Simulation summary

LiAg2VO4 (Pc)
functional: r²SCAN
crystal density: 5.31 g cm⁻³
signed distance to the hull of all other phases (positive above): 13 meV per atom
cohesive energy (E_coh): 4.60 eV/atom

YMn4Th3N8 (P4/mmm)
functional: r²SCAN
magnetic moment per atom: 0.00 μ_B/atom

monoclinic As2Se2S (C2/m, monoclinic)
functional: rev-vdW-DF2
formation energy: -0.12 eV/atom

orthorhombic ThVB4 (Cmmm, orthorhombic)
functional: r²SCAN
modulus of rigidity (G): 192.2 GPa
tensile modulus: 442 GPa

monoclinic CrGe (C2/m, monoclinic)
functional: r²SCAN
volume per atom: 15.3 Å³/atom

monoclinic Li5MnO3 (C2/m, monoclinic)
functional: GGA-PBE
volume per atom: 9.4 Å³/atom

GeNBr (Pca21)
functional: HSE
volume per atom: 22.7 Å³/atom

hexagonal Li2BeGe (P6_3/mmc, hexagonal)
functional: r²SCAN
volume per atom: 14.2 Å³/atom

monoclinic Ti4P7 (Pm, monoclinic)
functional: r²SCAN
crystal density: 4.10 g cm⁻³
signed distance to the hull of all other phases (positive above): 99 meV per atom
cohesive energy (E_coh): 4.72 eV/atom
density of states at the Fermi level: 0.34 per eV per atom

rhombohedral LiMnVO5 (R3, rhombohedral)
functional: r2SCAN+U
volume per atom: 11.8 Å³/atom

tetragonal Rb2Cu2TiSe4 (P4_2/mcm, tetragonal)
functional: GGA-PBE
computed Eg (direct): 1.52 eV

monoclinic K4(B3H8)2(B12H12) (C2/m, monoclinic)
functional: G₀W₀@r2SCAN
computed spin-orbit-corrected G0W0 minimum direct gap: 8.32 eV
computed direct QP gap minus fundamental QP gap (G_0W_0, SOC included): 0.09 eV

orthorhombic MnCoP2 (Pmn2_1, orthorhombic)
functional: GGA-PBE
formation energy: -0.64 eV/atom

rhombohedral Cs5CuBi2 (R-3m, rhombohedral)
functional: HSE
computed Eg (direct): 1.34 eV

orthorhombic CsYMgTe2Se (Cmcm, orthorhombic)
functional: r²SCAN
magnetic moment per atom: 0.00 μ_B/atom

CdPo (F-43m)
functional: r2SCAN+rVV10
modulus of rigidity (G): 11 GPa
tensile modulus: 30 GPa